DFT results

Crystal  Symmetry  System  Theory  Remark  Result  measured
perovskite KTaO$_3$  -  -  PBEsol0  -  calculated widest band gap in the vicinity of the Fermi level 4.289 eV; calculated highest occupied to lowest unoccupied eigenvalue gap 4.289 eV  band gap 3.6 eV (n-type)
palmierite-type Ba3Nb2O8  R-3m  Ge substituting for Nb, 1 in 4  RS-DDH  doubtful: the run may have ended in a false, metastable or unconverged electronic or spin state  calculated widest band gap in the vicinity of the Fermi level 5.573 eV; calculated highest occupied to lowest unoccupied eigenvalue gap 0.000 eV; maximum atom-resolved spin moment 0.377 Bohr magnetons  -
Rb6HgS4  P63mc  P substituting for S (8-fold site), 1 in 16  DD-RSH-CAM  doubtful  calculated widest band gap in the vicinity of the Fermi level 2.501 eV  -
Mg$_3$CdZn$_2$Se$_6$  Cm, no. 8  -  DD-RSH-CAM  -  calculated widest band gap in the vicinity of the Fermi level 3.309 eV; calculated highest occupied to lowest unoccupied eigenvalue gap 3.309 eV  -
Tl11HgNb4S16  I-4m2  -  DFT-HSE06  -  calculated widest band gap in the vicinity of the Fermi level 1.070 eV; calculated highest occupied to lowest unoccupied eigenvalue gap 0.725 eV; maximum atom-resolved spin moment 0.335 Bohr magnetons  -
In8Te2Se3S3  Pm  neutral S vacancy (site 2 of 3), 32-atom cell  DD-r2SCANH  -  calculated widest band gap in the vicinity of the Fermi level 1.050 eV; calculated highest occupied to lowest unoccupied eigenvalue gap 1.050 eV  -
monoclinic LaTaO$_4$  -  -  WC  -  calculated widest band gap in the vicinity of the Fermi level 3.443 eV; calculated highest occupied to lowest unoccupied eigenvalue gap 3.443 eV  -
scheelite-type YVO$_4$  I4$_1$/a, no. 88  neutral Va$_{O}$, cell size N$_{atoms}$ = 24  DFT-r2SCAN  -  calculated widest band gap in the vicinity of the Fermi level 1.917 eV; calculated highest occupied to lowest unoccupied eigenvalue gap 0.384 eV  undoped YVO4 (I41/amd): band gap 3.8 eV
Ge2STe  Cc  -  HISS+SOC  -  calculated widest band gap in the vicinity of the Fermi level 0.717 eV; calculated highest occupied to lowest unoccupied eigenvalue gap 0.717 eV  -
NbCl$_3$Br  C2/m, no. 12  neutral Xe$_{i}$, cell size N$_{atoms}$ = 30  HSEsol  -  calculated widest band gap in the vicinity of the Fermi level 1.739 eV; calculated highest occupied to lowest unoccupied eigenvalue gap 1.739 eV  -
tetragonal WO3  P4/ncc  Te substituting for W, 1 in 8  DFT-PBEsol  -  calculated widest band gap in the vicinity of the Fermi level 0.928 eV; calculated highest occupied to lowest unoccupied eigenvalue gap 0.928 eV  undoped WO3 (P21/c): band gap 2.8 eV (approximate)
Cd$_3$ZnSeTe$_3$  Pm, no. 6  neutral Se$_{Te}$ (next to 3 Cd and 1 Zn), cell size N$_{atoms}$ = 32  DFT (LDA)  -  calculated widest band gap in the vicinity of the Fermi level 0.494 eV; calculated highest occupied to lowest unoccupied eigenvalue gap 0.494 eV  -
Al$_2$S$_2$ClBr  Cm, no. 8  neutral Va$_{S}$ (site 2 of 2), cell size N$_{atoms}$ = 36  HSE06+D3  -  calculated widest band gap in the vicinity of the Fermi level 3.166 eV; calculated highest occupied to lowest unoccupied eigenvalue gap 3.166 eV  -
ReCl3  R-3m  F substituting for Cl (site 3 of 3), 1 in 18  DFT-HSE06  doubtful: a missing or small moment may come from starting with too little spin, or none  calculated widest band gap in the vicinity of the Fermi level 1.504 eV; calculated highest occupied to lowest unoccupied eigenvalue gap 1.504 eV  -
Y$_3$RuO$_7$  C222$_1$, no. 20  Co$_{Ru}$, site fraction 1/4  DFT-HSE06  not the ground state; doubtful  calculated widest band gap in the vicinity of the Fermi level 1.687 eV  -
Mg$_2$GeO$_4$  Pbam, no. 55  neutral O$_{i}$, cell size N$_{atoms}$ = 28  M05  -  calculated widest band gap in the vicinity of the Fermi level 6.185 eV; calculated highest occupied to lowest unoccupied eigenvalue gap 6.185 eV  Mg2GeO4 (spinel, Fd-3m): optical gap 5.1 eV (film, spectroscopic ellipsometry)